When Ag2AlGaS2Te2 [P1, no. 1] is calculated with BEEF-vdW, the cell volume per atom is 27.0 A^3/atom.

We ran DFT-HSE06 on Tl3TeBr [C2/m] and found that its theoretical smallest valence-to-conduction band gap at the same k-point is 1.307 eV.

When calcium pyroantimonate [C2/m, no. 12] is calculated with r²SCAN+D3(BJ), the static relative permittivity is 9.3.

We ran DFT-PBEsol on sodium tantalum bismuth oxide (Na2TaBiO6) [R3, no. 146] (at 4 GPa) and found that its theoretical smallest valence-to-conduction band gap at the same k-point is 1.931 eV.

We ran vdW-DF2 on Zr2WMo3 intermetallic [R-3m, no. 166] and found that its cell volume per atom is 19.5 A^3/atom.

We ran DFT-HSE06 on BeCd4Se2Te3 [Cm, no. 8] and found that its cell parameter a is 22.73 Å, its lattice constant b is 4.365 Å, its unit-cell edge length c is 6.238 Å, its ρ_calc is 5.573 g/cc, its average nearest-neighbor distance is 2.572 Å and its β (conventional cell) is 105.8 deg.

When copper germanium telluride [Imm2, no. 44] (-1% equibiaxial strain in (010)) is calculated with DFT-PBEsol, the cell volume per atom is 25.9 A^3/atom.

When La3H2FCl6 [Cm] is calculated with SevenNet-l3i5+D3(BJ) (machine-learned potential), the cell volume per atom is 22.4 A^3/atom.

We ran rVV10 on alpha-tin selenide [Pnma, no. 62] (sheared by +4.5% between the [010] and [100] axes) (remark: without LO-TO splitting) and found that its ω_max(Γ) is 174 cm^-1.

We ran MACE-MPA-0 (machine-learned potential) on La4Pd3O8 [I4/mmm] and found that its GH is 29.14 GPa, its E_VRH is 81.12 GPa, its C11 is 254.5 GPa, its C12 is 148.0 GPa, its C13 is 57.68 GPa and its C33 is 159.5 GPa.

When molybdenum monoarsenide [P-6m2, no. 187] is calculated with DFT-PBEsol, the DOS near EF (about ±0.2 eV) is 0.451 states/eV per atom, the mean Fermi velocity ⟨vF⟩ is 5.519 10⁵ m/s, the GH is 116.1 GPa, the E_VRH is 292.4 GPa, the C11 is 293.8 GPa and the C12 is 115.8 GPa.

When silver copper aluminum telluride (AgCuAl2Te4) [I-42m, no. 121] is calculated with DFT (LDA), the C13 is 49.62 GPa, the C33 is 78.29 GPa, the C44 is 29.87 GPa, the VRH Poisson's ratio is 0.334, the isotropic aggregate VP is 3.998 km s⁻¹ and the vt (polycrystal) is 1.997 km s⁻¹.